the transition state of the gas-phase reaction MoOF4 + SiH3NHSiH3 → MoO(N(SiH3)2)F3 + HF, singlet path; second reactant: a molecular model of an imide bridge; surface modeled: silicon nitride by ωB97X-V => imaginary frequency magnitude 733 cm-1, Hirshfeld fragment charge (first reactant) -0.01 e
the Σ3 (22-1)/(001)[1-10] asymmetric tilt grain boundary in diamond-cubic C by DFT-PBEsol (remark: not checked against measurements; a lower structure may exist) => GBE (grain boundary energy) 3.466 J/m2
P-doped 4H-SiC (P6₃mc, 0.781% of Si sites substituted, 3.8×10²⁰ cm⁻³), charge-neutral periodic doping, quasicubic site bonded to 4 carbon atoms, cell fixed to the undoped r2SCAN lattice, dopant site symmetry 3m, no spin-orbit interaction by LAK on r2SCAN geometries (remark: not checked against measurements; another form is close in energy, and other methods may prefer it) => electron Fermi energy (E_F − E_c) with the donors replaced by host atoms and their electrons compensated by jellium 0.207 eV
L12 Pt3Sn (Pm-3m), after r2SCAN structural relaxation by HSE06 + Boltzmann transport with a constant mean free path (remark: the same calculation in r2SCAN missed its lab check; the lattice has imaginary phonons at 295 K in one or more functionals; the mean Hall coefficient's sign depends on the scattering that is assumed) => low-field ordinary Hall constant at 295 K (positive if hole-like) 4.05 ×10⁻¹⁰ m³/C
reaction ScCp2Cl* + H* → ScCpCl* + CpH* on Sc/Si-terminated ScSi(010) (axes c < a < b) by optB88-vdW//rev-vdW-DF2 (remark: this method puts whole depositions too far uphill; the program warned about an electronic state) => ΔE_rxn (species adsorbed separately) 0.99 eV
B-tantala, Bi dopant on a Ta site, dopant-favourable growth limit, (Δμ_Bi, Δμ_Ta) = (-2.35, -8.07) eV with respect to the elements by r2SCAN with HSE06 band edges (remark: not checked against measurements) => defect formation energy ΔH_D,q (q = +2, E_F = E_V) 2.10 eV, defect formation energy ΔH_D,q (q = 0, E_F = E_V) 2.79 eV, defect formation energy ΔH_D,q (q = -1, E_F = E_V) 5.27 eV, defect formation energy ΔH_D,q (q = -2, E_F = E_V) 7.46 eV, formation energy with the Fermi level at midgap 2.72 eV
magnesium- and tantalum-doped TiO2 anatase (2 Mg and 4 Ta in place of titanium in 12 formula units), minimum-energy configuration among those examined, at zero applied stress by r2SCAN+rVV10 (remark: this method missed its lab check; these methods wrongly put other TiO2 phases below rutile) => relative energy (rutile = 0) 19.4 meV per formula unit
gallium phosphide, H interstitial defect next to a H interstitial defect, minimum-energy configuration at every charge state by DFT-HSE06 (remark: not checked against measurements) => change in defect formation energy at -1.5% volumetric strain under hydrostatic deformation, charge state 0 48 meV, change in defect formation energy at +1.5% volumetric strain under hydrostatic deformation, charge state 0 -46 meV, formation energy relative to the unstrained crystal at -2% biaxial strain in the (001) plane, most stable orientation, defect charge 0 71 meV, formation energy relative to the unstrained crystal at +2% biaxial strain in the (001) plane, most stable orientation, defect charge 0 -81 meV, change in defect formation energy at -1% strain under uniaxial stress along [110] for charge state 0, most favorable orientation 16 meV, change in defect formation energy at +1% strain under uniaxial stress along [110] for charge state 0, most favorable orientation -22 meV
interstitial O at the asymmetric 52.2° grain boundary (3 -4 0)/(2 -11 10) (Σ75) in fcc Ir, site ranked 68 of 132 from the most stable by a learned potential, 0.9 solute atoms per nm² by LAK + Landauer transport (remark: the same calculation in r2SCAN missed its lab check on pure metals' clean boundaries) => RA_doped − RA_clean 0.085 fΩ m², specific resistance (resistance × area) 0.701 fΩ m², mean electron reflection probability for incidence from the (3 -4 0) grain 58.6 %, mean electron reflection probability for incidence from the (2 -11 10) grain 57.9 %, Landauer conductance divided by cross-sectional area 0.8310 ×10¹⁵ S/m²
otherwise H-passivated 4H-SiC(0001) surface with bilayer-high steps, reaction CH3* + H* → CH2* + H2(g) (elimination from an adsorbed fragment; the group's H leaves with the other site's H) at an atom of a step's edge and the lower terrace's nearest (C-CH3 and Si-H), lateral cell area of 2.62 nm² by r2SCAN+rVV10 (remark: not checked against measurements) => overall reaction energy, products separated 2.05 eV, energy change of reaction up to the adsorbed products 2.01 eV, desorption energy E_des (gaseous product) 0.04 eV
gas-phase reaction SnCl2 → SnCl + Cl by a collision-limit estimate on PBE0-D3(BJ) (remark: not checked against measurements; spin-orbit coupling is treated only roughly) => upper limit of log10 k∞ (k∞ in s⁻¹) at 200 °C -26.1, upper limit of log10 k∞ (k∞ in s⁻¹) at 300 °C -18.8, upper limit of log10 k∞ (k∞ in s⁻¹) at 400 °C -13.7
amorphous TiO2 with 4.1 OH per nm², reaction O-H* + HfCp2Me2 → O-Hf(C5H5)2Me* + CH4 (HfCp2Me2 = bis(cyclopentadienyl)dimethylhafnium), 1.46 nm² cell by r2SCAN+rVV10 (remark: this method missed its lab check on barriers; one patch of a glass that a learned potential made) => activation energy from the adsorbed state 0.32 eV, transition-state level, with the zero of energy at the separated reactants -0.77 eV
TiN(001)/HfO2(010)/TiN(001) heterostructure with HfO2 in the monoclinic phase, O atom (bonded to 4 Hf at 2.13 to 2.46 Å and 1 Ti at 2.30 Å; 2.2 Å into the monoclinic HfO2(010) from the electrode's outer plane) in a stack by PBEsol ΔSCF on r2SCAN geometries (remark: atoms' shifts narrowly missed their lab check; one small model of the interface; the stack has a lower, rebuilt form; the shift's zero is unsure by a few tenths of an eV) => E_B − ⟨E_B⟩ for O 1s (average taken in monoclinic HfO2(010), 3–5.5 Å from the metal) 0.54 eV, initial-state O 1s CLS vs. the mean line in m-HfO2(010) 3–5.5 Å from the metal 0.96 eV, final-state component of ΔE_B(O 1s) relative to the average over sites 3–5.5 Å from the metal in monoclinic HfO2(010) -0.42 eV
clean Ru(0001), reaction [CH3S]* + Hf(NMe2)4 → NMe2* + [CH3S]Hf(NMe2)3 (Hf(NMe2)4 = tetrakis(dimethylamido)hafnium) at a full inhibitor layer of methanethiol (bound by MeSH → CH3S* + ½ H2; 6.3 per nm²), 1.57 nm² slab cell, gas phase at 10 Pa by transition-state theory on r2SCAN+rVV10 (remark: not checked against measurements; with estimated vibrations) => log10 of the attempt frequency for reaction from the adsorbed state in s⁻¹ at 250 °C 8.6, log k (base 10, k in s⁻¹) for the surface reaction from the adsorbed state at 250 °C -10.7
gaseous GaBr3(CO)⁻, doublet, anion of: tribromo(carbonyl)gallium by ωB97X-D3(BJ) => stockholder (Hirshfeld) charge on Ga 0.29 e, Hirshfeld charge on each Br atom -0.32 e, Hirshfeld charge of the carbonyl ligand -0.33 e, Hirshfeld atomic spin population of gallium 0.17, minimum Hirshfeld spin population on any Br atom 0.02, maximum Hirshfeld net spin (α − β) at any one bromine centre 0.06
Mg_In defect near the interface between amorphous HfO2 and the amorphous In3GaZn2O8 beneath it, 3.2 angstroms inside the In3GaZn2O8 (amorphous) from interface 1 by TASK (remark: one site in one model; the glass itself may hold the carrier; the same calculation in HSE06 missed its lab check) => ε(+1/-1) − E_VBM, a-In3GaZn2O8 0.00 eV
clean strained Si(001)-(2×1), ε_∥ = −1.5%, reaction SiH4(g) → SiH3* + H* (dissociative adsorption) at the two atoms of one dimer (bare Si and bare Si), lateral cell area of 2.29 nm² by transition-state theory on HSE06-D3(BJ)//r2SCAN+rVV10 (remark: r2SCAN+rVV10 missed its lab check on barriers) => log10(k/s⁻¹) from the adsorbed state at 800 °C 10.6, log10(k/s⁻¹) from the adsorbed state at 1000 °C 10.8
gaseous W(CO)(PH3), name: carbonyl(phosphine)tungsten by r2SCAN-D4//ωB97X-D3(BJ) => electronic spin-state splitting E_quintet − E_triplet 0.20 eV
gaseous Te(OH) by ωB97M-V//PBE0-D3(BJ) => ground-state spin multiplicity, M = 2S + 1 2
co-substituted antipolar Pbca-Hf0.5Zr0.5O2 with V at a cation fraction of 12.5% and N at an anion fraction of 6.25%, zero stress, one Hf14Zr14V4O60N4 special quasirandom structure (SQS) by HSE06 on r2SCAN+rVV10 geometries (remark: not checked against measurements) => E_HOMO − E_HOMO(polar Pca2_1 phase), anion-aligned -0.13 eV, E_CBM − E_CBM(polar Pca21 phase), aligned at the anions -0.15 eV
amorphous ternary oxide containing gallium and zinc in a mole ratio of 2 to 1, Zn atom (bonded to 4 O at 1.92 to 2.01 Å), quenched structure 2, no defects by DFT-r2SCAN (remark: such values missed their lab check; a learned potential made the glass) => ⁶⁷Zn quadrupolar coupling constant C_Q 10.1 MHz, electric-field-gradient (EFG) asymmetry η 0.74
zinc sulphide (F-43m), Shockley partial of 30° character, Burgers vector 1/6⟨112⟩, line along ⟨110⟩, glide plane (111), core structure: glide set, unreconstructed, dipole array with cores 18 Å apart by DFT-r2SCAN (remark: not checked against measurements) => shortest Zn-S bond length at the S core 2.24 Å, max. Zn-S bond length, S core 2.51 Å
a 3-atom Sb cluster on Mo(110), unreacted with the surface by r2SCAN+rVV10 (remark: this method missed its lab check) => energy of the heaped or upright form less the flat-lying form 3.02 eV
*SiH3CH3 → *SiH2CH3 + *H on CoSi2(111) (Si-terminated) by rev-vdW-DF2 => length of the breaking Si-H bond in the transition state 1.69 Å, ν‡ (magnitude of the imaginary frequency, fixed slab) 335 cm-1, Bader charge on the adsorbate in the transition state (net) -0.11 e, ZPE(TS) − ZPE(reactant state) -0.06 eV